{"compound": "Ta4C2N", "space_group": "I4/mmm", "method": "r²SCAN", "volume [Å³/atom]": 12.2}
{"compound": "LiAlSi2N4", "space_group": "I-4", "method": "r²SCAN", "volume [Å³/atom]": 9.6}
{"compound": "elpasolite Rb2NaCuF6", "method": "r²SCAN", "volume [Å³/atom]": 14.6}
{"compound": "Li3Ni2In3O8", "space_group": "F222", "method": "r²SCAN", "volume [Å³/atom]": 10.3}
{"compound": "LaRe2Ni9", "space_group": "R-3m", "system": "no spin", "method": "r²SCAN", "volume [Å³/atom]": 12.7}
{"compound": "K2TlVS4", "space_group": "I-42m", "method": "r²SCAN", "volume [Å³/atom]": 27.6}
{"compound": "Li5Ga2", "space_group": "C2/m", "method": "r²SCAN", "volume [Å³/atom]": 15.6}
{"compound": "SrCa2MoO6", "space_group": "P-1", "method": "r²SCAN", "volume [Å³/atom]": 14.5}